Formula	Case	Functional	Radial distance R of the 2 nearest O atoms from Fe [angstrom]	Fe–O stretching force constant for the 2 nearest O neighbors [eV/Å²]	Distance from Fe to each of its 3rd to 6th closest O neighbors [angstrom]	Spring constant for stretching between iron and the 3rd to 6th closest oxygen atoms [eV/Å²]	Radial distance R of the 2 nearest Sn atoms from Fe [angstrom]	Fe–Sn stretching force constant for the 2 nearest Sn neighbors [eV/Å²]
rutile SnO2	point defect Fe_i, q = +2, spin state 2S = 4	r2SCAN meta-GGA	1.90	12.7	2.21	2.1	2.64	6.1